Computed values

KO12P4Rh in C2/m by HSE06 => calculated E_g (direct) 4.07 eV, calculated band gap including spin-orbit coupling 4.04 eV
CaIr2TaV in I-4m2 by r2SCAN => absorption cross section per particle volume (C_abs/V) for a small sphere immersed in water, 400 to 700 nm 15 μm²/μm³, absorption cross section per particle volume (C_abs/V) for a small sphere immersed in water, 700 to 1350 nm 6.8 μm²/μm³